Computed values

CsTlBr₂ in R3̄m, #166, S(Br), 1 in 14; DFT-r2SCAN; unit-cell parameter a 4.922 Å; c 23.98 Å; average distance from the impurity site to the 6 nearest atoms 3.315 Å; relative change in volume per atom -1.782 %